First-principles data

PBEsol on HSE06 geometries run on aluminum nitride, sulfur–titanium complex (S(N)–Ti(Al)), charge +1, spin 1/2, about Cs symmetry, nucleus: Al with 4 N at 1.85 to 1.94 Å, 2.72 Å from the atom with the most spin (remark: the isotropic part lacks core polarization) finished: isotropic ²⁷Al HFCC = -2.07 MHz, ²⁷Al dipolar hyperfine coupling b (A∥ = a_iso + 2b) = 0.70 MHz
HSE06 run on θ-alumina (C2/m), magnesium–magnesium complex (Mg(Al)–Mg(Al)), charge +1, spin 3/2, on the Al site with 4 O at a mean 1.77 Å and the Al site with 6 O at a mean 1.93 Å, about C1 symmetry, nucleus: Al with 6 O at 1.88 to 1.93 Å, 1.88 Å from the atom with the most spin (remark: the isotropic part lacks core polarization) finished: isotropic ²⁷Al HFCC = -6.80 MHz, ²⁷Al dipolar hyperfine coupling b (A∥ = a_iso + 2b) = 0.45 MHz